Compound  System  Functional  Remark  Activation energy E_a (reference: reactants adsorbed separately) [eV]
surface reaction Al(CH₃)₂(ads) + NiCl₂(ads) → Al(CH₃)₂Cl(ads) + NiCl(ads) on Al/Ni-terminated NiAl(110)  -  rev-vdW-DF2  this method missed its lab check; the saddle is only one stage's, and another may be higher; DFT didn't follow the whole path  0.33
elementary step Ir(CH₂CHCH₂)* + O* → Ir(CH₂CCH₂)* + OH* on Ir(211)  -  r2SCAN+rVV10//rev-vdW-DF2  the same calculation in rev-vdW-DF2 missed its lab check  1.75
elementary step CHCHC(O)CHC* + O* → CCHC(O)CHC* + OH* on Ru(0001)  -  optB88-vdW//rev-vdW-DF2  the same calculation in rev-vdW-DF2 missed its lab check  1.53
the reaction H2O* + O* → 2 OH* on N-terminated ε-TaN(10-11)  -  optB88-vdW//rev-vdW-DF2  the same calculation in rev-vdW-DF2 missed its lab check  0.41
reaction Mo(OH)* + H* → Mo* + H2O* on Mo/Si-terminated tetragonal MoSi2(110)  -  rev-vdW-DF2  this method missed its lab check; the saddle is only one stage's, and another may be higher; DFT didn't follow the whole path  1.46
reaction MoCl₅* + H* → MoCl₄* + HCl* on Mo(110) precovered with 10.7 H per nm²  1.12 nm² cell  optB88-vdW//rev-vdW-DF2  the same calculation in rev-vdW-DF2 missed its lab check on clean surfaces' barriers; the layer rearranges into a higher form than its reference, and a lower one may exist; an adsorbed state may be short-lived; it may split as it lands; a ligand has nearly left the adsorbed molecule; only an estimate, as no saddle converged  1.70
the reaction Al(CH3)2Cl2* + ScCl2* → Al(CH3)Cl2* + Sc(CH3)Cl2* on Al/Sc-terminated Al3Sc(111)  -  rev-vdW-DF2  this method missed its lab check; the saddle is only one stage's, and another may be higher; DFT didn't follow the whole path  0.94
the reaction SiH4* + Br* → SiH3* + HBr* on Si-terminated TaSi2(10-12)  -  RPBE//rev-vdW-DF2  only an estimate, as no saddle converged  1.53